Simulation summary

| Crystal | Symmetry | System | Functional | Remark | Result | measured |
|---|---|---|---|---|---|---|
| ordered Rb0.5K0.5PbAs | P3m1, #156 | - | PET-MAD-S 1.6 (machine-learned potential) | - | C44 17.64 GPa; νH 0.246; aggregate compressional wave velocity VP 2.801 km s⁻¹; speed of sound (shear waves, polycrystal) 1.626 km s⁻¹; Debye temperature from elastic constants 165.5 K | - |
| Pd9MnTa2 | I4/mmm, #139 | -2.4% axial strain in the [100] direction | DFT (PBEsol) | not the ground state | magnetic moment per atom 0.4 μB per atom | - |
| TlRh2Nb2Sb | I-42d, #122 | - | HSE06 hybrid DFT | - | C33 261.6 GPa; C44 68.51 GPa; νH 0.328; aggregate compressional wave velocity VP 5.073 km s⁻¹; speed of sound (shear waves, polycrystal) 2.564 km s⁻¹; Debye temperature from elastic constants 318.5 K | - |
| GeSc2Te4 | I-4m2, #119 | - | HISS | - | calculated E_gap 1.0 eV | - |
| ZnPdNiLa2 | Imm2, #44 | - | OFR2 | - | calculated E_gap 0.0 eV | - |
| carbon disulphide | Pa-3, #205 | at 1.5 GPa | rVV10 | - | calculated Eg (direct) 2.809 eV | - |
| HfSiO4 | F-43m | +1.2% uniaxial strain along [110] | DFT (PBEsol) | - | ε(0) 4 | unstrained HfSiO4 (amorphous): static permittivity 11 |
| Cr2VTiN4 | Pmmm, #47 | - | DFT (PBEsol) | doubtful: it relaxed to a cell whose proportions differ from the given one's by over 8% | magnetic moment per atom 0.5 μB per atom | - |
| RbF | R3m | - | r2SCAN+D3(BJ)-ATM | - | CBM effective mass 0.49 mₑ | - |
| magnesium metastannate | P4mm, #99 | - | rev-vdW-DF2 | - | V/N 14 Å3/atom | - |
| tantalum(IV) telluride | R3m, #160 | at 6 GPa | LDA (VWN) | - | density of electronic states g(E) within roughly 0.2 eV on either side of the Fermi level 0.855 states/eV per atom; mean Fermi velocity ⟨vF⟩ 2.724 10⁵ m/s | - |
| Re2LaB2 | I4/mmm, #139 | - | DFT (PBEsol) | - | density of electronic states g(E) within roughly 0.2 eV on either side of the Fermi level 0.499 states/eV per atom | - |